rVV10 gives an isolated sheet of ordered Hf0.6Zr0.4S0.4Se1.6 in Cm (layer number N = 1) a cleavage energy of 0.4 J/m2.
PET-OMAD-S+D3(BJ) (machine-learned potential) predicts that an isolated sheet of TiSn4S5Se5 in Cm (layer number N = 1) has a cleavage energy of 0.6 J/m2.